Simulation summary

formula  symmetry  case  method  remark  result
β-Si3N4  -  complex of a P dopant on a Si site and a C dopant on a N site, charge +1, spin 1/2, on the N site with 3 Si at a mean 1.73 Å, about Cs symmetry, nucleus: Si with 4 N at 1.73 to 1.75 Å, 3.4 Å from the atom with the most spin, mean of 2 alike  r2SCAN on HSE06 geometries  -  net unpaired spin inside the atomic Voronoi polyhedron 0.000 electrons
rutile SnO2  P4_2/mnm  missing O atom, charge +1, spin 1/2, about C2v symmetry, nucleus: Sn with 6 O at 2.06 to 2.08 Å, 3.76 Å from the atom with the most spin, mean of 2 alike  hybrid DFT (HSE06)  -  net unpaired spin inside the atomic Voronoi polyhedron 0.003 electrons; net s-electron spin within the atom's projector augmented-wave sphere 0.004 electrons
α-quartz SiO2  P3_221  N interstitial, charge 0, spin 1/2, about C1 symmetry, nucleus: Si with 4 O at 1.61 Å, 3.73 Å from the atom with the most spin  hybrid DFT (HSE06)  -  net unpaired spin inside the atomic Voronoi polyhedron 0.000 electrons
4H-SiC  P6_3mc  complex of a missing C atom and a P dopant on a C site, 4H polytype, charge 0, spin 1/2, on the hexagonal site of C and the quasi-cubic site of C, about Cs symmetry, nucleus: P with 4 Si at 2.14 to 2.26 Å, part of the defect, 3.4 Å from the atom with the most spin  hybrid DFT (HSE06)  this charge is never the stable one  net unpaired spin inside the atomic Voronoi polyhedron 0.006 electrons; net s-electron spin within the atom's projector augmented-wave sphere -0.001 electrons; net p-electron spin within the atom's projector augmented-wave sphere -0.003 electrons; d contribution to the site's PAW-sphere spin magnetisation 0.002 electrons
m-HfO2  -  complex of a missing O atom and a Mg dopant on a Hf site, charge -1, spin 1/2, on the O site with 3 Hf at a mean 2.08 Å, about C1 symmetry, nucleus: Hf with 7 O at 2.05 to 2.25 Å, 3.38 Å from the atom with the most spin  r2SCAN on HSE06 geometries  -  net unpaired spin inside the atomic Voronoi polyhedron 0.008 electrons
Si  -  complex of the Co interstitial and a Ge substitutional, charge +1, spin 1, about C2v symmetry, nucleus: Si with 4 Si at 2.35 to 2.36 Å, 4.52 Å from the atom with the most spin, mean of 4 alike  r2SCAN on HSE06 geometries  -  net unpaired spin inside the atomic Voronoi polyhedron 0.009 electrons
Si2N2O  Cmc2_1  complex of the H interstitial and a missing O atom, charge -2, spin 1/2, about C1 symmetry, nucleus: Si with 3 N at 1.79 to 1.83 Å and 1 Si at 2.29 Å, 2.29 Å from the atom with the most spin  DD-PBE0 on HSE06 geometries  -  net unpaired spin inside the atomic Voronoi polyhedron 0.227 electrons
beta-Ga2O3  C2/m  Mn on Ga's site, charge 0, spin 2, on the Ga site with 6 O at a mean 2.00 Å, about C1 symmetry, nucleus: Mn with 6 O at 1.92 to 2.21 Å, part of the defect and with the most spin  DD-PBE0 on HSE06 geometries  -  net unpaired spin inside the atomic Voronoi polyhedron 3.778 electrons
anatase TiO2  I4_1/amd  missing Ti atom, charge -1, spin 1/2, about Cs symmetry, nucleus: O with 1 O at 1.31 Å and 1 Ti at 2.04 Å, part of the defect and with the most spin  r2SCAN on HSE06 geometries  this charge is never the stable one; the state is in doubt  net unpaired spin inside the atomic Voronoi polyhedron 0.551 electrons
gallium phosphide (GaP)  -  phosphorus–gallium divacancy, charge +1, spin 1/2, about Cs symmetry, nucleus: P with 4 Ga at 2.36 to 2.38 Å, 3.86 Å from the atom with the most spin, mean of 2 alike  hybrid DFT (HSE06)  -  net unpaired spin inside the atomic Voronoi polyhedron 0.043 electrons; net s-electron spin within the atom's projector augmented-wave sphere 0.002 electrons; net p-electron spin within the atom's projector augmented-wave sphere 0.027 electrons
alpha-Al2O3  R-3c  N on O's site next to N on O's site, charge -1, spin 1/2, about C1 symmetry, nucleus: Al with 5 O at 1.87 to 2.01 Å and 1 N at 1.98 Å, 1.98 Å from the atom with the most spin  DD-PBE0 on HSE06 geometries  -  net unpaired spin inside the atomic Voronoi polyhedron 0.009 electrons
zinc-blende SiGe  F-43m  Fe interstitial, an ordered alloy, charge 0, spin 1, about Td symmetry, nucleus: Si with 4 Ge at 2.40 Å, 6.05 Å from the atom with the most spin, mean of 12 alike  r2SCAN on HSE06 geometries  -  net unpaired spin inside the atomic Voronoi polyhedron -0.001 electrons
InGaZnO4  P2/m  Mg on Zn's site next to interstitial F, Ga and Zn ordered in rows, charge 0, spin 1/2, about C1 symmetry, nucleus: Ga with 5 O at 1.88 to 2.12 Å, 3.55 Å from the atom with the most spin  r2SCAN on HSE06 geometries  a lower, rearranged state exists  net unpaired spin inside the atomic Voronoi polyhedron 0.001 electrons
zinc-blende GaAs  F-43m  O on As's site next to a vacancy of Ga, charge -1, spin 1/2, about Cs symmetry, nucleus: As with 4 Ga at 2.45 to 2.47 Å, 4.16 Å from the atom with the most spin, mean of 2 alike, the higher in isotropic coupling's size of 2 such  PBEsol on HSE06 geometries  -  net unpaired spin inside the atomic Voronoi polyhedron 0.026 electrons
hexagonal La2O3  -  F dopant on an O site, charge 0, spin 1/2, on the O site with 6 La at a mean 2.73 Å, about C3v symmetry, nucleus: La with 7 O at 2.31 to 2.76 Å, 3.97 Å from the atom with the most spin, mean of 3 alike  PBEsol on HSE06 geometries  this charge is never the stable one; the defect's images may have set the spin's place  net unpaired spin inside the atomic Voronoi polyhedron 0.008 electrons
gallium nitride (GaN)  -  complex of the H interstitial and a missing Ga atom, charge -1, spin 1/2, about C1 symmetry, nucleus: Ga with 4 N at 1.92 to 1.95 Å, 1.94 Å from the atom with the most spin  DD-PBE0 on HSE06 geometries  -  net unpaired spin inside the atomic Voronoi polyhedron -0.002 electrons
monoclinic ZrO2  -  F dopant on an O site, charge 0, spin 1/2, on the O site with 3 Zr at a mean 2.09 Å, about C1 symmetry, nucleus: Zr with 7 O at 2.03 to 2.29 Å, 3.95 Å from the atom with the most spin  DD-PBE0 on HSE06 geometries  -  net unpaired spin inside the atomic Voronoi polyhedron 0.026 electrons